Simulation summary

Compound; Space group; Method; Result
Mg3AuIn; C2/m; r2SCAN; "position of the reflectivity dip 720 nm; reflectivity at the dip 65 %"
trigonal RbYSnCl6; P312; r2SCAN+rVV10; "V_zz at the Sn nucleus 1.52 ×10²¹ V/m²; EFG asymmetry parameter η at the Sn site 0.00; V_zz at the Cl nucleus -4.52 ×10²¹ V/m²; EFG asymmetry parameter η at the Cl site 0.71; magnitude of e²qQ/h at the Cl site 8.92 MHz; highest Cl NQR frequency 4.82 MHz"
trigonal KSbTeO6; P312; r2SCAN shifted to the HSE06 gap; "static refractive index n(0) 1.72; electronic dielectric constant 2.97; optical constant n at 589 nm 1.75; birefringence in the long-wavelength limit 0.064; birefringence at 589 nm 0.069; Abbe number 42"
trigonal RbAgNpCl6; P-31c; r2SCAN+rVV10; "conduction-band density-of-states effective mass 8.3 m₀; effective conduction band density of states (300 K) 6e+20 cm^-3; energy offset of the next same-spin conduction band 0.00 eV; ΔE from CBM to opposite-spin CBM 0.52 eV; hole effective mass 9.1 m₀; density-of-states mass m_d* for holes 6.8 m₀"
Ca6Au5Sn; Immm; r2SCAN; "gold 5d occupation number per atom 9.8; occupied Au 5d band center relative to the Fermi level -4.59 eV; tin 5s occupation number per atom 1.7; occupied Sn 5s band center relative to the Fermi level -7.08 eV; tin 5p occupation number per atom 4.1; occupied Sn 5p band center relative to the Fermi level -1.60 eV"
rhombohedral Hf3TiTe8; R-3m; HSE06; calculated electronic band gap E_g with SOC included 0.00 eV
trigonal HfMnAs2; P-3m1; r2SCAN; "C11 161 GPa; C12 51.8 GPa; C13 56.2 GPa; C33 149 GPa; C44 74.4 GPa; C14 -7.0 GPa"
Ta11Nb5; Pm; r2SCAN; calculated electronic band gap E_g with SOC included 0.00 eV